Computed values

According to r²SCAN+D3(BJ), monoclinic As3PS6 in Pm, #6 has a density of 3.393 g/cm³, a mean distance to the nearest neighbour of 2.244 Å, a lattice constant a of 6.916 Å, a lattice constant b of 3.484 Å, a lattice constant c of 9.404 Å and a β of the conventional cell of 104.6 °.